Calculated properties

compound & space group & case & theory & remark & result & observed \\
\hline
LiGaSTe & Cc & - & r²SCAN & - & calculated lowest direct bandgap 2.590 eV & - \\
Lu3Si5N9O & Pbcm & - & HSE06 & - & calculated lowest direct bandgap 4.506 eV & - \\
AgBC4N4 & P-43m & at 1.5 GPa & B1WC & - & calculated lowest direct bandgap 5.868 eV & - \\
Cu2ZnSnSe2Te2 & C2 & +0.75% uniaxial strain along [001] & HSE06 & - & calculated lowest direct bandgap 0.573 eV & - \\
PtSeO4 & Cmcm & on the lattice of NiSeO4 & GW (G0W0 from r²SCAN) & - & calculated lowest direct bandgap 1.686 eV & - \\
NbCoSi & R-3m & - & HSE06 & - & calculated lowest direct bandgap 0.556 eV; Hill shear modulus 94.60 GPa; Hill Young's modulus EH 244.1 GPa; elastic tensor component C11 310.8 GPa; elastic tensor component C12 134.6 GPa; elastic tensor component C13 130.8 GPa & - \\
C7H5IO2 & P21 & at 3 GPa & r²SCAN+rVV10+SOC & - & calculated lowest direct bandgap 1.992 eV & - \\
ordered In0.625Ga0.375Se0.875S0.125 & P3m1 & +1.6% biaxial strain in the (0001) plane & rev-vdW-DF2 & doubtful: the gap is so narrow that the bands may be crossed or inverted & calculated lowest direct bandgap 0.180 eV & - \\
C10H12P2O4 & P-1 & - & LDA & - & calculated lowest direct bandgap 3.636 eV & - \\
CdHgSeTe & Pmm2 & - & HSEsol & - & calculated lowest direct bandgap 0.426 eV & - \\
BaZrO3 & I4/mcm & +4.5% shear strain between [100] and [001] & r²SCAN & - & calculated lowest direct bandgap 3.562 eV & unstrained BaZrO3 (cubic perovskite, Pm-3m): smallest direct gap 5.3 eV (Gamma-Gamma) \\
ordered SbScSe1.5Te1.5 & R3m & -1.5% biaxial strain in the (0001) plane & MN15-L & - & calculated lowest direct bandgap 0.884 eV & - \\
layered LiNbO2 & - & -3.6% uniaxial strain along [11-20], other dimensions held & HSE06 & - & calculated lowest direct bandgap 2.319 eV; orientationally averaged effective hole mass (harmonic average) 0.679 m0; E_strain 20.17 meV atom⁻¹; uniaxial stress (+ tensile, − compressive) -19.17 GPa & - \\
C18H16S2 & P21/c & - & HSE06+D3(BJ) & - & calculated lowest direct bandgap 3.521 eV & - \\
trirutile ZnTa2O6 & - & - & PBEsol & - & calculated lowest direct bandgap 2.804 eV & ZnTa2O6 (Pbcn): band gap 4.36 eV \\
Sc2InGa2N5 & P-1 & - & SOGGA11-X & - & calculated lowest direct bandgap 4.756 eV & - \\